Computed values

r²SCAN+D3(BJ) run on NaLiZrF6 [P312] finished: highest Γ-point phonon frequency of the simulation cell = 581.3 1/cm, mixing energy relative to Na2ZrF6 and Li2ZrF6 in the P-31m structure = 13.75 meV per atom